Calculated properties

Crystal & Space group & Method & Remark & Formation energy from the elements [eV/atom] \\
\hline
Ni2Cu7Sn3 & Imm2 & LDA & doubtful: it includes the strain energy of another functional's geometry & 0.0 \\
CuIrCl6 & C2/m & rev-vdW-DF2 & - & -0.6 \\
La4CoBi2 & I4/mmm & BEEF-vdW & - & -0.6 \\
Al5N4As & R-3m & LDA & - & -1.3 \\